Computed values

MgMoNi2C in #123
functional: DFT-PBEsol
near-Fermi-level density of states (DOS, window half-width ≈ 0.2 eV): 0.827 states/eV per atom
spin polarisation near the Fermi level: -50.83 %
Voigt–Reuss–Hill shear modulus: 91.77 GPa
Hill-averaged Young's modulus: 237.9 GPa
stiffness matrix element C11: 317.3 GPa
stiffness matrix element C12: 132.7 GPa

YTaAs in I4/mmm, +0.75% biaxial strain in the (001) plane
functional: DFT-HSE06
remark: doubtful: the k-mesh, or the interpolation on it, may be too coarse
near-Fermi-level density of states (DOS, window half-width ≈ 0.2 eV): 0.510 states/eV per atom

AgHfZn4 in #191
functional: r2SCAN+D3(BJ)-ATM
near-Fermi-level density of states (DOS, window half-width ≈ 0.2 eV): 0.373 states/eV per atom

BaNi2Cu3 in #191
functional: SG4
near-Fermi-level density of states (DOS, window half-width ≈ 0.2 eV): 0.478 states/eV per atom

L12 Fe3Ga in Pm-3m, +1.5% shear strain between [001] and [110]
functional: vdW-DF-cx
near-Fermi-level density of states (DOS, window half-width ≈ 0.2 eV): 0.568 states/eV per atom
Fermi-surface average of vF: 2.666 10⁵ m/s
spin polarisation near the Fermi level: -5.83 %
max. atomic spin moment ms: 2.305 μB
E_strained − E_unstrained: 1.073 meV atom⁻¹
shearing stress: 1.976 GPa
expt.: unstrained Fe3Ga (Fm-3m): ordered moment = 2.18 μB (for Fe, 298 K, site D)

TaNbCo6 in #225, +3% biaxial strain parallel to (110)
functional: DFT-PBEsol
near-Fermi-level density of states (DOS, window half-width ≈ 0.2 eV): 1.091 states/eV per atom
E_strained − E_unstrained: 33.38 meV atom⁻¹
mean in-plane normal stress in the tension-positive convention: 14.61 GPa

Sn2S2SeTe in #156
functional: r2SCAN+D3(BJ)
near-Fermi-level density of states (DOS, window half-width ≈ 0.2 eV): 0.186 states/eV per atom

Sc4BiSb3 in #65
functional: DFT-r2SCAN
near-Fermi-level density of states (DOS, window half-width ≈ 0.2 eV): 0.146 states/eV per atom

Hf3TiRh2 in #99, (001) in-plane biaxial strain of -2.25%, no out-of-plane cell relaxation
functional: TASK
near-Fermi-level density of states (DOS, window half-width ≈ 0.2 eV): 0.524 states/eV per atom

CaNi4AsP2 in #123
functional: MS-B86bl
near-Fermi-level density of states (DOS, window half-width ≈ 0.2 eV): 0.609 states/eV per atom

Ir3Cu in #166
functional: DFT-r2SCAN
near-Fermi-level density of states (DOS, window half-width ≈ 0.2 eV): 0.753 states/eV per atom
Fermi-surface average of vF: 5.850 10⁵ m/s
Voigt–Reuss–Hill shear modulus: 165.3 GPa
Hill-averaged Young's modulus: 421.3 GPa
stiffness matrix element C11: 604.4 GPa
stiffness matrix element C12: 184.5 GPa

VAgAl2 in #123
functional: r2SCAN+D3(BJ)-ATM
near-Fermi-level density of states (DOS, window half-width ≈ 0.2 eV): 0.328 states/eV per atom
Drude ħω_p (rms average over x, y and z): 3.816 eV
unscreened plasma energy in the basal plane: 3.922 eV
c-axis Drude plasma frequency: 3.594 eV
mean ρ0 × λ over crystal directions: 18.57 10⁻¹⁶ Ω m²
ρλ figure of merit for basal-plane transport: 17.21 10⁻¹⁶ Ω m²

AgAl7 in Cmmm
functional: DFT (LDA)
near-Fermi-level density of states (DOS, window half-width ≈ 0.2 eV): 0.326 states/eV per atom

NiAgAl4 in #123
functional: DFT (LDA)
near-Fermi-level density of states (DOS, window half-width ≈ 0.2 eV): 0.350 states/eV per atom
Voigt–Reuss–Hill shear modulus: 46.45 GPa
Hill-averaged Young's modulus: 122.1 GPa
stiffness matrix element C11: 171.6 GPa
stiffness matrix element C12: 73.65 GPa
stiffness matrix element C13: 87.27 GPa

NiGaP in F-43m
functional: DFT (LDA)
near-Fermi-level density of states (DOS, window half-width ≈ 0.2 eV): 0.295 states/eV per atom
Fermi-surface average of vF: 6.436 10⁵ m/s
Voigt–Reuss–Hill shear modulus: 34.26 GPa
Hill-averaged Young's modulus: 95.63 GPa
stiffness matrix element C11: 183.7 GPa
stiffness matrix element C12: 137.3 GPa

BaNiGa in #187
functional: DFT-HSE06
near-Fermi-level density of states (DOS, window half-width ≈ 0.2 eV): 0.847 states/eV per atom
Fermi-surface average of vF: 3.618 10⁵ m/s

NbMoRuC in #187
functional: HSEsol
near-Fermi-level density of states (DOS, window half-width ≈ 0.2 eV): 0.457 states/eV per atom

MnGaGe in #129, uniaxial [100] strain of -2.4%
functional: AM05
near-Fermi-level density of states (DOS, window half-width ≈ 0.2 eV): 0.662 states/eV per atom
spin polarisation near the Fermi level: -52.22 %
max. atomic spin moment ms: 1.733 μB
uniaxial stress σ (positive in tension): -2.637 GPa
expt.: unstrained MnGaGe (Cu2Sb type, P4/nmm): ordered moment = 1.66 μB (for Mn, M(I) site)

WB2 in #166
functional: HSE12s+SOC
near-Fermi-level density of states (DOS, window half-width ≈ 0.2 eV): 0.256 states/eV per atom

Y3Cu2Ag in P4/mmm, on the lattice of Y3Au2Ag
functional: WC
near-Fermi-level density of states (DOS, window half-width ≈ 0.2 eV): 0.603 states/eV per atom

SrMgAgSn2 in #119, uniaxial [001] strain of -3%
functional: DFT-HSE06
near-Fermi-level density of states (DOS, window half-width ≈ 0.2 eV): 0.197 states/eV per atom
uniaxial stress σ (positive in tension): -2.619 GPa

full-Heusler Fe2GaV, -2.25% biaxial strain parallel to (001)
functional: DFT-PBEsol
near-Fermi-level density of states (DOS, window half-width ≈ 0.2 eV): 0.217 states/eV per atom
Fermi-surface average of vF: 2.019 10⁵ m/s
E_strained − E_unstrained: 16.14 meV atom⁻¹
mean in-plane normal stress in the tension-positive convention: -10.29 GPa

SrLaPd2As2 in #164
functional: SCAN
near-Fermi-level density of states (DOS, window half-width ≈ 0.2 eV): 0.236 states/eV per atom

NbO2 in #160
functional: DFT (LDA)
near-Fermi-level density of states (DOS, window half-width ≈ 0.2 eV): 0.763 states/eV per atom
Fermi-surface average of vF: 2.285 10⁵ m/s